DFT results

| Compound | Symmetry | Method | Result |
|---|---|---|---|
| CsCoZrSe3 | P21/m | r2SCAN+rVV10 | electrons per atom (filled shells, Cs 5p) 6.0; band centre from the valence band top (filled shells, Cs 5p) -9.23 eV; electrons per atom (filled shells, Co 3d) 7.7; band centre from the valence band top (filled shells, Co 3d) -2.18 eV; electrons per atom (filled shells, Zr 4d) 2.8; electrons per atom (filled shells, Se 4p) 4.8 |
| SnP4O11 | Cmce | r²SCAN | electrons per atom (filled shells, Sn 5s) 1.8; band centre from the valence band top (filled shells, Sn 5s) -2.49 eV; electrons per atom (filled shells, Sn 5p) 0.9; band centre from the valence band top (filled shells, Sn 5p) -4.48 eV; electrons per atom (filled shells, P 3p) 1.1; band centre from the valence band top (filled shells, P 3p) -6.75 eV |
| Pb2MgO2Cl2 | C2/m | r2SCAN+rVV10 | electrons per atom (filled shells, Pb 6s) 1.8; band centre from the valence band top (filled shells, Pb 6s) -5.55 eV; electrons per atom (filled shells, Pb 6p) 1.1; band centre from the valence band top (filled shells, Pb 6p) -2.47 eV; electrons per atom (filled shells, O 2p) 5.1; band centre from the valence band top (filled shells, O 2p) -2.09 eV |
| Sc4Rh2PtAu | R-3m | r²SCAN | electrons per atom (filled shells, Sc 3d) 1.8; band centre from the Fermi level (filled shells, Sc 3d) -2.71 eV; electrons per atom (filled shells, Rh 4d) 8.5; band centre from the Fermi level (filled shells, Rh 4d) -2.60 eV; electrons per atom (filled shells, Pt 5d) 9.0; band centre from the Fermi level (filled shells, Pt 5d) -4.09 eV |
| La2YGaC | P4/mmm | r²SCAN | electrons per atom (filled shells, La 5d) 2.0; electrons per atom (filled shells, La 4f) 0.2; band centre from the Fermi level (filled shells, La 4f) -1.23 eV; electrons per atom (filled shells, Y 4d) 1.7; electrons per atom (filled shells, Ga 4s) 1.3; band centre from the Fermi level (filled shells, Ga 4s) -5.34 eV |
| Ti3Pd3Au2 | P4/mmm | r²SCAN | electrons per atom (filled shells, Ti 3d) 2.8; band centre from the Fermi level (filled shells, Ti 3d) -2.20 eV; electrons per atom (filled shells, Pd 4d) 9.2; band centre from the Fermi level (filled shells, Pd 4d) -3.63 eV; electrons per atom (filled shells, Au 5d) 9.6; band centre from the Fermi level (filled shells, Au 5d) -5.25 eV |
| Tl3Sr2PaS6 | C2/m | r2SCAN+rVV10 | electrons per atom (filled shells, S 3p) 4.8; band centre from the valence band top (filled shells, S 3p) -1.77 eV |
| Ba2LuCu3O6 | P4/mmm | r2SCAN+U | electrons per atom (filled shells, Ba 5p) 5.9; band centre from the valence band top (filled shells, Ba 5p) -11.44 eV; electrons per atom (filled shells, Lu 5d) 1.2; band centre from the valence band top (filled shells, Lu 5d) -3.82 eV; electrons per atom (filled shells, Lu 4f) 14; band centre from the valence band top (filled shells, Lu 4f) -3.03 eV |
| inverse spinel Zn2SnO4 | P4122 | r²SCAN | electrons per atom (filled shells, O 2p) 5.2; band centre from the valence band top (filled shells, O 2p) -2.69 eV |
| CsKPdTe2 | Imm2 | r2SCAN+rVV10 | electrons per atom (filled shells, Te 5s) 1.8; band centre from the valence band top (filled shells, Te 5s) -10.69 eV; electrons per atom (filled shells, Te 5p) 4.8; band centre from the valence band top (filled shells, Te 5p) -2.00 eV |
| BiCoIrO6 | P42nm | r2SCAN+U | electrons per atom (filled shells, Bi 6s) 1.2; band centre from the valence band top (filled shells, Bi 6s) -9.28 eV; electrons per atom (filled shells, Bi 6p) 1.1; band centre from the valence band top (filled shells, Bi 6p) -5.11 eV; electrons per atom (filled shells, Co 3d) 7.1; band centre from the valence band top (filled shells, Co 3d) -2.77 eV |
| BaGaN | C2/m | r²SCAN | electrons per atom (filled shells, N 2p) 3.6; band centre from the Fermi level (filled shells, N 2p) -5.79 eV |